First-principles data

According to LAK on r²SCAN geometries, a Zn atom (neighbours O at 1.93, 1.96 and 1.98 Å; H at 1.80 Å; nearest metal Zn at 2.71 Å; 1.8 Å from the defect) at an O vacancy holding one H (charge +1; as H on metal; the missing O was bonded to 1 In, 1 Ga and 2 Zn; nearest metals Zn at 2.1 Å, Ga at 2.1 Å, In at 2.1 Å, Zn at 2.3 Å and Zn at 3.3 Å) in InGaZnO<sub>4</sub> in the amorphous state (remark: such values missed their lab check; a learned potential made the glass) has a C_Q(⁶⁷Zn) of 23.1 MHz and an EFG asymmetry parameter η of 0.33.